{"compound": "HBr/Cu2O(111) (2.4 molecules nm⁻² adsorbed on the clean surface)", "system": "1.24 nm² cell", "method": "r2SCAN+rVV10", "remark": "a rebuilt layer, which a real surface needn't reach; from a provisional projection", "mean ICOHP of the intact back bonds to Cu, O before the modification (surface Cu bonded to 1 Br of the added atoms) [eV]": -1.27, "mean ICOHP of the intact back bonds to Cu, O after the modification (surface Cu bonded to 1 Br of the added atoms) [eV]": -1.06}